Simulation summary

r²SCAN predicts that germanium oxide (C2221, #20) has an E_above_hull of 100 meV per atom, a cohesive energy per atom of 4.90 eV per atom and a volumetric mass density of 3.58 g cm⁻³. Experimentally, GeO2 (tetragonal, P42/mnm) has a cohesive energy of 4.9919 eV per atom (0 K) and a density of 6.24 g/cm³.

r²SCAN predicts that zinc orthosilicate phase IV has an electron effective mass for density of states calculations of 0.37 m_e, an effective density of states for electrons at T = 300 K of 5.6e+18 cm^-3, an energy separation to the next conduction band of 1.49 eV, an effective mass of a hole (m*_h) of 5.2 m_e, a valence band DOS mass of 7.6 m_e and a valence band effective density of states N_v at 300 K of 5.2e+20 cm^-3.

r²SCAN gives Ca2PtGe3 (P6/mmm) a Ca 3d contribution to N(E_F) in states per eV per Ca atom of 0.18, a Pt 5d contribution to N(E_F) in states per eV per Pt atom of 0.15, a Ge 4s contribution to N(E_F) in states per eV per Ge atom of 0.008 and a Ge 4p contribution to N(E_F) in states per eV per Ge atom of 0.25.

r²SCAN predicts that Ni15CuZn4 (P4/mmm) has a plasma frequency of 4.83 eV, a r.m.s. Fermi speed of 3.78 ×10⁵ m/s, a ρλ of 9.64 ×10⁻¹⁶ Ω m², a minimum plasma frequency of 4.54 eV, a largest principal value of ω_p of 4.96 eV and a ρλ product along the best axis of 9.13 ×10⁻¹⁶ Ω m².

r²SCAN+U+rVV10 gives Li2CuPuCl8 (P-1) a 3d-projected electron count per Cu site in the occupied bands of 9.3, a Cu 3d-band center vs. VBM (occupied states) of -3.34 eV, a 6d-projected electron count per Pu site in the occupied bands of 2.2, a 5f-projected electron count per Pu site in the occupied bands of 4.9, a Pu 5f-band center vs. VBM (occupied states) of -1.08 eV and a 3p-projected electron count per Cl site in the occupied bands of 5.4.

r²SCAN predicts that PdAu2Al6 (Immm) has a C_abs/V of a small sphere in water (400–700 nm) of 30 μm²/μm³ and a C_abs/V of a small sphere in water (700–1350 nm) of 1.2 μm²/μm³.

r²SCAN gives potassium hexafluorophosphate (R-3, #148) an average QTAIM charge of K of 0.94 e, an average QTAIM charge of P of 4.00 e and an average QTAIM charge of F of -0.82 e.

r²SCAN predicts that Hf3NiRh2InAl2 (Amm2, #38) has a nearest-neighbour Ni–Al distance of 2.43 angstrom, a nearest-neighbour Ni–In distance of 2.61 angstrom, a nearest-neighbour Hf–Rh distance of 2.68 angstrom and a nearest-neighbour Hf–Ni distance of 2.70 angstrom.